Crystal & Space group & System & Method & Remark & Result & experimental value \\
\hline
MoSTe & F-43m & - & DFT-PBE & - & average DOS within approximately ±0.4 eV of the Fermi level 0.695 states/eV per atom & - \\
S8SnTiZr2 & #10 & +0.75% uniaxial strain along [100] & DFT (LDA) & - & average DOS within approximately ±0.4 eV of the Fermi level 0.153 states/eV per atom; total energy per atom referenced to zero strain 0.504 meV per atom; longitudinal stress in uniaxial tension (+) or compression (−) 0.966 GPa & - \\
CoAgAs4 & P21/c & - & BLYP & - & average DOS within approximately ±0.4 eV of the Fermi level 0.473 states/eV per atom & - \\
AsMoPW & #25 & - & optB88-vdW & - & average DOS within approximately ±0.4 eV of the Fermi level 0.465 states/eV per atom & - \\
Co6HfSi6Zr2 & #12 & - & DFT-PBEsol & - & average DOS within approximately ±0.4 eV of the Fermi level 0.567 states/eV per atom & - \\
MoNbS8W2 & #25 & +1% biaxial strain in the (010) plane & DFT (LDA) & - & average DOS within approximately ±0.4 eV of the Fermi level 0.226 states/eV per atom & - \\
NiSi4Ti & #13 & - & DFT-PBE & - & average DOS within approximately ±0.4 eV of the Fermi level 0.348 states/eV per atom & - \\
HfV3O8 & Immm & - & DFT-PBE & - & average DOS within approximately ±0.4 eV of the Fermi level 0.484 states/eV per atom; spin polarization near the Fermi level 95.18 % & - \\
FeGeSi & #69 & - & revPBE & - & average DOS within approximately ±0.4 eV of the Fermi level 0.423 states/eV per atom; largest on-site spin moment 1.129 μ_B & - \\
C4Ta3Zr & #12 & +1% biaxial strain in the (001) plane, other dimensions held & DFT-PBEsol & - & average DOS within approximately ±0.4 eV of the Fermi level 0.296 states/eV per atom; total energy per atom referenced to zero strain 5.384 meV per atom; half-trace of the in-plane stress tensor (compression negative) 7.552 GPa & - \\
Al3V3N8 & P-6 & +1.6% uniaxial strain along [1-100] & DFT-r2SCAN & doubtful & average DOS within approximately ±0.4 eV of the Fermi level 0.161 states/eV per atom & - \\
Pd3Ni4 & R-3m & spins ferromagnetic & RPBE & - & average DOS within approximately ±0.4 eV of the Fermi level 1.510 states/eV per atom; spin polarization near the Fermi level -54.01 %; largest on-site spin moment 0.808 μ_B & - \\
Al10TaW & #149 & - & DFT-PBE & doubtful & average DOS within approximately ±0.4 eV of the Fermi level 0.296 states/eV per atom & - \\
trimolybdenum phosphide & #121 & - & DFT-r2SCAN & - & average DOS within approximately ±0.4 eV of the Fermi level 0.662 states/eV per atom & - \\
Co8MoNb3 & #115 & at 3 GPa & DFT-PBEsol & - & average DOS within approximately ±0.4 eV of the Fermi level 1.615 states/eV per atom; largest on-site spin moment 0.000 μ_B & - \\
Mo2Te8TiW & #156 & - & DFT-r2SCAN & - & average DOS within approximately ±0.4 eV of the Fermi level 0.238 states/eV per atom & - \\
pyrite cobalt disulphide & - & at 1.5 GPa & DFT-PBE & - & average DOS within approximately ±0.4 eV of the Fermi level 0.537 states/eV per atom; spin polarization near the Fermi level 30.60 %; largest on-site spin moment 0.745 μ_B & CoS2 (pyrite type, Pa-3) at ambient pressure: ordered moment 0.882 μB (single crystal, for Co, 20 K, unpolarised neutron diffraction) \\
Sb2AlP3 & Cc & on the lattice of In2AlP3 & DFT-PBEsol & - & average DOS within approximately ±0.4 eV of the Fermi level 0.348 states/eV per atom & - \\
B4WZr & #187 & - & WC & - & average DOS within approximately ±0.4 eV of the Fermi level 0.192 states/eV per atom & - \\
CoNi4Si10 & #87 & -2% biaxial strain in the (001) plane & DFT-PBEsol & - & average DOS within approximately ±0.4 eV of the Fermi level 0.213 states/eV per atom; half-trace of the in-plane stress tensor (compression negative) -4.991 GPa & - \\
C2RuTa & #174 & - & DFT-PBEsol & - & average DOS within approximately ±0.4 eV of the Fermi level 0.450 states/eV per atom & - \\
CoPd2RuSi8 & #99 & - & r²SCAN+rVV10 & - & average DOS within approximately ±0.4 eV of the Fermi level 0.279 states/eV per atom & - \\
IrPtCo2Cu2 & P3m1 & +1.5% uniaxial strain along [0001], other dimensions held & DFT (LDA) & - & average DOS within approximately ±0.4 eV of the Fermi level 1.052 states/eV per atom; spin polarization near the Fermi level -43.03 %; largest on-site spin moment 1.701 μ_B & - \\
NbO8Ta2Ti & #71 & at 6 GPa & DFT-PBEsol & - & average DOS within approximately ±0.4 eV of the Fermi level 0.506 states/eV per atom & - \\
B5N8Sc3 & #25 & - & DFT (LDA) & - & average DOS within approximately ±0.4 eV of the Fermi level 0.092 states/eV per atom & - \\
Ge7Mo4Si & #6 & +0.5% biaxial strain in the (001) plane & rev-vdW-DF2 & - & average DOS within approximately ±0.4 eV of the Fermi level 0.151 states/eV per atom; total energy per atom referenced to zero strain 0.794 meV per atom; half-trace of the in-plane stress tensor (compression negative) 1.564 GPa & - \\
lead monotelluride & #221 & - & WC & - & average DOS within approximately ±0.4 eV of the Fermi level 0.565 states/eV per atom; energy relative to the rock-salt phase 188.2 meV per atom & - \\
Ca2Cu & #62 & +2.4% uniaxial strain along [100] & DFT-PBE & - & average DOS within approximately ±0.4 eV of the Fermi level 0.784 states/eV per atom & - \\
Cu2SSe & P3m1 & - & WC & - & average DOS within approximately ±0.4 eV of the Fermi level 0.317 states/eV per atom & - \\
Mo2N3W & #12 & C2/m order with 50% unlike pairs & DFT-r2SCAN & - & average DOS within approximately ±0.4 eV of the Fermi level 0.444 states/eV per atom; total energy minus that of the C2/m configuration in which 33% of pairs are unlike -0.746 meV per atom & - \\
MoReS8Sn2 & #25 & +0.5% uniaxial strain along [001] & LAK & - & average DOS within approximately ±0.4 eV of the Fermi level 0.252 states/eV per atom & - \\
Cu2NiO3 & #131 & +2.4% uniaxial strain along [110] & AM05 & - & average DOS within approximately ±0.4 eV of the Fermi level 0.630 states/eV per atom & - \\